Simulation summary

Compound	Symmetry	Theory	Computed E_gap [eV]
tetragonal Au₃Zr₂	P4/nmm	LDA	0.00